According to r²SCAN, HfZr4 (Immm) (+2% biaxial strain in the (010) plane) has a maximum first-shell bond length around zirconium of 3.393 Å and a strain along the (010) plane normal of -1.256 %.
According to GGA-PBEsol, Cu2CdSiS4 (Pmn21, #31) (at 5 GPa) has a wavenumber of the lowest-lying optical phonon at the Brillouin zone centre (negative if imaginary) of 41.99 cm^-1.